First-principles data

formula & symmetry & system & functional & remark & result \\
\hline
Zn2STe & P3m1 & - & PBEsol & - & compression modulus 60 GPa \\
AlCuMo2 & P4/mmm & - & PET-OMat-S (machine-learned potential) & without LO-TO splitting & top zone-centre optical mode 336 cm⁻¹ \\
PbSi5 & P3m1 & - & PBEsol & - & compression modulus 71 GPa \\
SnSi2CGe2 & Imm2 & +2% biaxial strain in the (001) plane, other dimensions held & PBEsol & doubtful: the k-mesh, or the interpolation on it, may be too coarse & near-Fermi-level density of states (DOS, window half-width ≈ 0.2 eV) 0.222 states/eV per atom \\
hcp yttrium & - & - & PBE & without LO-TO splitting & top zone-centre optical mode 150 cm⁻¹ \\
Al3PAs2 & P3m1 & - & PBEsol & - & formation energy -0.48 eV atom⁻¹ \\
monoclinic NaOH & P21/m & -3% uniaxial strain along [100] & PET-OMat-S (machine-learned potential) & - & strain-induced change in total energy 2.669 meV atom⁻¹; tension-positive uniaxial stress -2.591 GPa \\
ordered Ga0.75Al0.125In0.125P & Pm & uniaxial strain ε = +0.8% along [010] & PBE+D3(BJ) & - & hole effective mass m_h* harmonically averaged over directions 0.210 m_0 \\
Zn5CdO6 & Cm & +1.2% (100) biaxial strain & PET-OMAD-S (machine-learned potential) & - & cell volume per atom 12.6 Å3/atom \\
Nb2O5 (diniobium pentoxide) & Pbam & uniaxial strain ε = +1% along [010] & CHGNet 0.3.0 (machine-learned potential) & doubtful: it relaxed to a cell whose proportions differ from the given one's by over 8% & strain-induced change in total energy 0.075 meV atom⁻¹; tension-positive uniaxial stress 0.138 GPa \\
ordered Sn0.2Si0.8C & Imm2 & -1% (001) biaxial strain & GFN1-xTB (tight binding) & doubtful & hole effective mass m_h* harmonically averaged over directions 0.853 m_0 \\
Hf3Ge2 & P4/mbm & - & r²SCAN & - & formation energy -0.76 eV atom⁻¹ \\
CoCuF3 & R-3c & - & PBE+U & - & formation energy -1.81 eV atom⁻¹ \\
Ag2KPS4 & I-42m & - & r²SCAN+D3(BJ) & - & average electron effective mass 0.26 m_0 \\
tetragonal potassium metaniobate & - & uniaxial strain ε = +1.6% along [100] & PBE & - & calculated smallest valence-to-conduction band gap at the same k-point 2.283 eV \\
SnSc2PbO6 & R32 & - & MACE-MPA-0 (machine-learned potential) & - & formation energy -2.42 eV atom⁻¹ \\
ordered Sn0.25Si0.75 & P3m1 & - & PBE & without LO-TO splitting & top zone-centre optical mode 449 cm⁻¹ \\
ZrTiC2 & P-6m2 & - & PET-OMAD-S (machine-learned potential) & - & arithmetic mean of the Voigt and Reuss shear moduli 153.0 GPa; Young's modulus (Voigt–Reuss–Hill average) 372.3 GPa; elastic stiffness c11 388.6 GPa; elastic stiffness c12 118.4 GPa; elastic stiffness c13 137.7 GPa; elastic stiffness c33 408.1 GPa \\
ordered Sn0.125Ge0.875S0.125Se0.875 & Pm & uniaxial strain ε = +1.5% along [001] & optB88-vdW & - & hole effective mass m_h* harmonically averaged over directions 0.412 m_0 \\
MnTiSr2O6 & P4/mmm & uniaxial strain ε = +2% along [100] & LAK & not the ground state; doubtful & near-Fermi-level density of states (DOS, window half-width ≈ 0.2 eV) 0.029 states/eV per atom; spin polarization near the Fermi level -32.70 % \\
Pd3P2S8 (palladium thiophosphate) & P-3m1 & +3% [1-100] uniaxial strain, lateral dimensions fixed & GLLB-SC & - & calculated smallest valence-to-conduction band gap at the same k-point 2.689 eV \\
ordered Ga0.5Al0.5N & Pna2_1 & - & PW91 & doubtful: it includes the strain energy of another functional's geometry & formation energy -1.11 eV atom⁻¹ \\
Ni2PtCo & Cmmm & - & EAM (force field) & - & min. optical phonon freq. at Γ (imag. as negative) 88.48 cm⁻¹ \\
TiGeO4 & Pmn2_1 & - & MACE-MPA-0+D3(BJ) (machine-learned potential) & - & cell volume per atom 10.0 Å3/atom \\